crystal  system  method  remark  E_form from 0.75 perovskite-type SrTiO3 and 0.25 perovskite-type LaAlO3 [meV per formula unit]
perovskite SrTiO3 with 1 La for Sr and 1 Al for Ti in 4 formula units  lowest arrangement found, stress-free  DFT (PBEsol)  not checked against measurements  29.1
perovskite cell of 8 SrTiO3 units with co-substitution of 2 Sr by La and 2 Ti by Al  single quasirandom atomic arrangement, relaxed to σ_ij = 0  DFT (PBEsol)  not checked against measurements  28.7